Simulation summary

r2SCAN predicts that moganite (SiO2) (+3% biaxial strain in the (100) plane) has a cell length a of 13.91 angstrom, a lattice parameter b of 5.013 angstrom, a c-axis lattice parameter of 8.975 angstrom, a theoretical density of 2.482 g/cm3, a mean nearest-neighbor separation of 1.613 angstrom and a shortest bond length from O to its first coordination sphere of 1.612 angstrom. Experimentally, unstrained SiO2 (hexagonal) has a density of 2650 kg/m³, or 2.65 g/cm³ (298 K).
r2SCAN predicts that PdIn2 (I4/mcm) has a cell length a of 6.568 angstrom, a c-axis lattice parameter of 5.702 angstrom, a theoretical density of 9.074 g/cm3 and a mean nearest-neighbor separation of 2.832 angstrom.
r2SCAN predicts that Mg4Al (Immm) has a cell length a of 3.123 angstrom, a lattice parameter b of 4.318 angstrom, a c-axis lattice parameter of 15.57 angstrom, a theoretical density of 1.964 g/cm3 and a mean nearest-neighbor separation of 3.029 angstrom.
r2SCAN gives Sn2GeSi7 (Imm2) a cell length a of 4.003 angstrom, a lattice parameter b of 4.011 angstrom, a c-axis lattice parameter of 28.58 angstrom, a theoretical density of 3.666 g/cm3 and a mean nearest-neighbor separation of 2.425 angstrom.
PBEsol predicts that VTiCN (P4/nmm) has a cell length a of 2.939 angstrom, a c-axis lattice parameter of 8.379 angstrom, a theoretical density of 5.730 g/cm3 and a mean nearest-neighbor separation of 2.046 angstrom.
r2SCAN predicts that Ag3Ga (Pm-3m) (+0.8% biaxial strain in the (111) plane) has a cell length a of 4.087 angstrom, a theoretical density of 9.571 g/cm3, a mean nearest-neighbor separation of 2.875 angstrom, a shortest bond length from Ga to its first coordination sphere of 2.875 angstrom, a longest Ga bond length in the first coordination shell of 2.905 angstrom and a strain perpendicular to the (111) plane of -0.776 %.
PBEsol predicts that Gd2B (R-3m) has a cell length a of 3.797 angstrom, a c-axis lattice parameter of 17.77 angstrom, a theoretical density of 7.306 g/cm3 and a mean nearest-neighbor separation of 2.586 angstrom.
r2SCAN+D3(BJ) gives HgTlF6 (P-1) a cell length a of 4.888 angstrom, a lattice parameter b of 5.339 angstrom, a c-axis lattice parameter of 5.918 angstrom, a theoretical density of 7.000 g/cm3 and a mean nearest-neighbor separation of 2.064 angstrom.